Formula & Space group & System & Functional & Remark & Lowest optical phonon frequency at Γ (imaginary shown as negative) [cm^-1] \\
\hline
AlGeW$_4$ & I422 & on the lattice of Ta4AlGe & HSE06 & - & 57.28 \\
Br$_4$VZn & C2/m & - & r²SCAN+D3(BJ) & not the ground state & 74.91 \\
In5Ga2Sb3As4 & R3m & -3.6% uniaxial strain along [0001] & r²SCAN & - & 22.70 \\
Ba$_2$BiO$_6$Os & R$\bar{3}$ & -1.5% uniaxial strain along [1-100] & HSE06 & not the ground state; doubtful: the cells may differ in a second way, such as a distortion that only some of them made, so their differences needn't come from the stated change & 35.64 \\